DFT results

formula	space group	case	functional	calculated band gap Eg [eV]	expt.
Mg2Hg2S3Se	Cmm2	-	B1WC	1.86	-
Cs2BaSrTe2F2	P4mm	at 3 GPa	DFT-HSE06	1.86	-
KBaMo6Se6	P-6	on the lattice of KBaMo6Te6	DFT-r2SCAN	0.00	-
Zr4Ni5Ag3Sn4	P-43m	-	r2SCAN+rVV10	0.00	-
Si2H6Cl5SeTa	Cmc21	-	TASK	3.40	-
LiCa2AgCl6	R3	-	DFT (LDA)	3.62	-
LaYAl2O6	R32	-	HSE06@PBE	6.59	-
Cs2CoSeSF	Cm	+1% uniaxial strain along [11-20]	BEEF-vdW	0.86	-
SrZnGe2O6	R-3	-	DFT-HSE06	4.81	-
Rh7Ag	Fm-3m	+2.4% biaxial strain in the (001) plane	vdW-DF3-opt2	0.00	-
BaH4O2Br2	C2/m	on the lattice of SrH4O2Br2	DFT-PBEsol	4.99	-
FeB-type manganese monoboride	-	+1.5% uniaxial strain along [010]	DFT (LDA)	0.00	unstrained MnB (Pnma): band gap = 0 eV (a metal, no gap)
phosphorus(III) fluoride	Ama2	-1.5% biaxial strain in the (100) plane	LC-ωPBE	13.09	-
LiBaCa3B3N6	R-3m	-	DFT-HSE06	3.92	-
CaAgSn2	P4/nmm	-	DFT-HSE06	0.00	-
Ba2MgF6	I4/mmm	-	DFT-HSE06	9.08	-
Eu2H3Cl	P-3m1	+2.4% biaxial strain in the (0001) plane	DFT (LDA)	0.00	-
SbOBr2I	C2/m	-	rev-vdW-DF2	0.00	-
MgLa2CoC	P4/mmm	at 6 GPa	DFT-HSE06	0.00	-
C20H17N3O3	P1	at 1.5 GPa	rVV10	2.84	-
MgIrLi2	P4/mmm	-	DFT-r2SCAN	0.00	-
PdPt3Si4	P-1	-4.5% uniaxial strain along [100], other dimensions held	vdW-DF3-opt1	0.00	-
C20F14N4	P-1	at 3 GPa	HSE12	2.79	-
Ag4SnSb	P4mm	-	DFT-PBEsol	0.00	-